{"compound": "bare wurtzite ZnO(10-10)", "system": "C atom (in C5H7O2; bonded to 3 H and C; one of 2 alike) of reacted acetylacetone (enol) (split into C5H7O2 (on Zn) and H (on O)), coverage 0.75 per nm²", "method": "PBEsol ΔSCF on r²SCAN+rVV10 geometries", "remark": "not checked against measurements; other products may be lower", "C 1s core-level shift relative to C bonded to 3 H and C in gas-phase Hacac, averaged over 2 such atoms [eV]": -0.86}
{"compound": "Al2O3 (amorphous, 7.2 surface OH per nm²)", "system": "C atom (bonded to 3 H and C; 2.6 Å above the adsorbate-free surface's top heavy atom) of intact adsorbed Zr(NEtMe)4, surface coverage 0.45 nm⁻²", "method": "HSE06 ΔSCF on r²SCAN+rVV10 geometries", "remark": "not checked against measurements; one small patch, and a learned potential made the glass; the surface is metastable, as it has a lower form; at best metastable, as a reacted form is lower; a bond of the surface opens", "C 1s chemical shift with respect to C bonded to 3 H and C in TEMAZ vapor [eV]": -0.38}
{"compound": "nitrided 4H-SiC/SiO2 stack with (0001) and (000-1) interfaces", "system": "C atom (bonded to 4 Si at 1.86 to 1.92 Å; 2.4 Å from the defect's centre; 3.3 Å into the 4H-SiC from the interface at the C face (000-1) of 4H-SiC) at interstitial H (charge -1; 2.1 Å into the 4H-SiC from the interface at the C face (000-1) of 4H-SiC) in a stack", "method": "HSE06 ΔSCF", "remark": "atoms' shifts narrowly missed their lab check; one small model of the interface", "XPS binding-energy shift of C 1s from the same atom's defect-free value [eV]": -0.72}
{"compound": "low-cristobalite SiO2 (101) facet terminated by single silanols at 4.9/nm²", "system": "C atom (in C9H16HfN2; bonded to H, 2 C and Hf; one of 5 alike) of the adsorbed product of the step O-Hf(C5H5)(NMe2)2* + H → O-Hf(C5H5)(NMe2)(NMeCH2)* + H2 (earlier: HfCp(NMe2)3 binds at O-H and loses NMe2 as HNMe2), surface coverage 0.61 nm⁻²", "method": "HSE06 ΔSCF on r²SCAN+rVV10 geometries", "remark": "not checked against measurements; the product may have lower forms", "C 1s binding energy shift relative to C bonded to H, 2 C and Hf in gas-phase HfCp(NMe2)3 [eV]": 0.25}